Crystal	Symmetry	Method	Bulk elastic modulus [GPa]
CaBe2N2	I4/mcm	r²SCAN	121
Sr2Ir4GaGe3	P-4m2	r²SCAN	136
Hf2PdAg3	P4mm	r²SCAN	142
antifluorite Na2Te	-	r²SCAN+rVV10	22
NdNiO2	P4/mmm	r²SCAN+U	165
KCuPO4·H2O	P21/c	r²SCAN	30
LaC8	P6/mmm	r²SCAN	183
Zr5Ru4Ag	P4/mmm	r²SCAN	168
Y2RuSn	P4/mmm	r²SCAN	80
manganostibite (Mn7SbO8(AsO4))	-	r²SCAN+U	135
Ag3Cu2F7	I4/mmm	r²SCAN	84
V2P5O16	P2/c	r²SCAN+U	44
Y2W2C3	C2/m	r²SCAN	178
AlP3	R-3m	r²SCAN	74
La2MgCoSb	P4/mmm	r²SCAN+rVV10	60
LaRhAl2	Cmcm	r²SCAN	80
ScMg4Rh5	P4/mmm	r²SCAN	132
La2MgIn2	C2/m	r²SCAN	48
CdZnO2	R3m	r²SCAN	121
YMnGe	Pnma	r²SCAN	82
HfFeCoB2	I-4m2	r²SCAN	217
Ba2Pd6SnAs	R-3m	r²SCAN	85
Ba2In3Ga4Sn	P-4m2	r²SCAN	46
CoF3	C2	r²SCAN+U	37